DFT results

DFT (LDA) gives Al₄SbAs₂P in No. 111 (remark: doubtful: it includes the strain energy of another functional's geometry) a formation energy referenced to the P4̄3m phases of Al₄As₃P and Al₄Sb₃P of 20.99 meV per atom.